Calculated properties

compound	space group	theory	result
Ca$_{2}$NiAl$_{3}$	P6$_{3}$/mmc, no. 194	r²SCAN	width of the hyperbolic region 0.00 eV; average interband ε₂ between 800 and 2500 nm 33
Cs$_{2}$PbS$_{2}$	P2$_{1}$/c, no. 14	r2SCAN with spin–orbit coupling	valence-band spin splitting 0.00 meV; spin-splitting parameter α of the valence band 0.00 eV Å; SOC-induced conduction-band spin splitting 0.00 meV; conduction-band spin-splitting coefficient α 0.00 eV Å
Ca$_{2}$AuSn	Fm$\bar{3}$m, no. 225	r²SCAN	reflectivity at 450 nm 56 %; reflectivity at 550 nm 52 %; reflectivity at 633 nm 59 %; reflectivity at 650 nm 60 %
Ta$_{2}$Mn$_{3}$Ru	P6$_{3}$/mmc, no. 194	r²SCAN	formation energy -0.18 eV per atom